{"formula": "CGe2Si", "sg": "Pm, #6", "case": "Ga on the Si site (next to 3 C), 1 in 6", "xc": "LDA", "density of states N(E) averaged over approximately EF ± 0.4 eV [states/eV per atom]": 0.083}
{"formula": "Zr2Si", "sg": "I4/mcm", "case": "Re substituting for Si, 12.5% Re", "xc": "LDA", "density of states N(E) averaged over approximately EF ± 0.4 eV [states/eV per atom]": 0.802}
{"formula": "NbVCu2Ge4", "sg": "P4mm", "case": "Mo substituting for V, 1 in 4", "xc": "r²SCAN", "density of states N(E) averaged over approximately EF ± 0.4 eV [states/eV per atom]": 0.262}
{"formula": "CSiV3", "sg": "Cmcm, #63", "case": "P on the C site, 1 in 6", "xc": "HISS", "density of states N(E) averaged over approximately EF ± 0.4 eV [states/eV per atom]": 0.385}
{"formula": "IrNb3", "sg": "Pm-3n, #223", "case": "Sb on the Ir site, 25% Sb", "xc": "SOGGA11", "density of states N(E) averaged over approximately EF ± 0.4 eV [states/eV per atom]": 0.951}
{"formula": "Al2C3Mo2Ti3", "sg": "R3m, #160", "case": "neutral O at an interstitial site, 40-atom cell", "xc": "MGGAC", "density of states N(E) averaged over approximately EF ± 0.4 eV [states/eV per atom]": 0.427}
{"formula": "AgAu7Ga2Sb2", "sg": "I4/mmm, #139", "case": "neutral Au-site vacancy (10-fold site), 24-atom cell", "xc": "HSE06", "density of states N(E) averaged over approximately EF ± 0.4 eV [states/eV per atom]": 0.330}
{"formula": "L10 NiFe", "sg": "P4/mmm", "case": "Al substituting for Fe, 1 in 16", "xc": "r²SCAN", "density of states N(E) averaged over approximately EF ± 0.4 eV [states/eV per atom]": 0.601, "spin polarization near the Fermi level [%]": -52.01, "M_tot per cell [μ_B]": 52.77, "maximum site-projected spin moment [μ_B]": 2.951}
{"formula": "Mg2Pt3Si", "sg": "R-3m", "xc": "LAK", "remark": "doubtful: the average over energy may be far from the value at the Fermi level itself, and can even change the other way", "density of states N(E) averaged over approximately EF ± 0.4 eV [states/eV per atom]": 0.243}
{"formula": "Hf4N4Zr", "sg": "I4/m, #87", "xc": "HSE06", "density of states N(E) averaged over approximately EF ± 0.4 eV [states/eV per atom]": 0.312}
{"formula": "CaGe2P2", "sg": "R-3m, #166", "case": "Sb on the Ge site, 1 in 14", "xc": "rev-vdW-DF2", "density of states N(E) averaged over approximately EF ± 0.4 eV [states/eV per atom]": 0.188}
{"formula": "Al2Ti3W", "sg": "P4/mmm, #123", "case": "Mo on the W site, 1 in 4", "xc": "HSE06", "density of states N(E) averaged over approximately EF ± 0.4 eV [states/eV per atom]": 0.435}
{"formula": "Al5SrZn2", "sg": "Immm, #71", "xc": "PBEsol", "remark": "doubtful", "density of states N(E) averaged over approximately EF ± 0.4 eV [states/eV per atom]": 0.300}
{"formula": "Pd9WZn2", "sg": "P4/mmm, #123", "xc": "PBEsol", "density of states N(E) averaged over approximately EF ± 0.4 eV [states/eV per atom]": 0.696, "Voigt–Reuss–Hill shear modulus [GPa]": 74.16, "Hill-averaged Young's modulus [GPa]": 197.8, "elastic modulus C11 [GPa]": 264.4, "elastic modulus C12 [GPa]": 174.3, "elastic modulus C13 [GPa]": 164.8}
{"formula": "Al5RhY", "sg": "P4/mmm, #123", "xc": "r²SCAN", "density of states N(E) averaged over approximately EF ± 0.4 eV [states/eV per atom]": 0.259}
{"formula": "MgMnSn", "sg": "P4/nmm", "case": "Pb substituting for Sn, 1 in 8", "xc": "HSE06", "density of states N(E) averaged over approximately EF ± 0.4 eV [states/eV per atom]": 0.273, "spin polarization near the Fermi level [%]": -17.12, "M_tot per cell [μ_B]": 33.54, "maximum site-projected spin moment [μ_B]": 4.409}
{"formula": "C3OZr4", "sg": "Cmmm, #65", "case": "neutral H at an interstitial site, 32-atom cell", "xc": "PBEsol", "density of states N(E) averaged over approximately EF ± 0.4 eV [states/eV per atom]": 0.256}
{"formula": "SrAg4Zn", "sg": "P3m1", "case": "Ca substituting for Sr, 1 in 9", "xc": "HSE06", "density of states N(E) averaged over approximately EF ± 0.4 eV [states/eV per atom]": 0.349}
{"formula": "Ta4B7P", "sg": "Cmmm", "case": "close pair", "xc": "HSE06", "density of states N(E) averaged over approximately EF ± 0.4 eV [states/eV per atom]": 0.308}
{"formula": "Ag2AlCuSe4", "sg": "I-4, #82", "case": "neutral Ag-site vacancy (site 1 of 2), 32-atom cell", "xc": "r²SCAN", "density of states N(E) averaged over approximately EF ± 0.4 eV [states/eV per atom]": 0.689}
{"formula": "infinite-layer CuO2Sr", "sg": "P4/mmm, #123", "case": "Al on the Cu site, 25% Al", "xc": "r²SCAN", "remark": "doubtful: the average over energy may be far from the value at the Fermi level itself, and can even change the other way", "density of states N(E) averaged over approximately EF ± 0.4 eV [states/eV per atom]": 0.128}
{"formula": "Cu3Nb2O8", "sg": "P-1", "case": "Sc substituting for Cu (site 2 of 2), 16.7% Sc", "xc": "PBEsol", "remark": "not the ground state; doubtful: two programs disagree under PBEsol", "density of states N(E) averaged over approximately EF ± 0.4 eV [states/eV per atom]": 0.247, "spin polarization near the Fermi level [%]": -62.93, "M_tot per cell [μ_B]": 4}
{"formula": "AuCuNi3Zr", "sg": "R3m, #160", "xc": "PBEsol", "remark": "doubtful: the average over energy may be far from the value at the Fermi level itself, and can even change the other way", "density of states N(E) averaged over approximately EF ± 0.4 eV [states/eV per atom]": 0.566}
{"formula": "AuNiSn4", "sg": "P21/c, #14", "xc": "GAM", "density of states N(E) averaged over approximately EF ± 0.4 eV [states/eV per atom]": 0.438}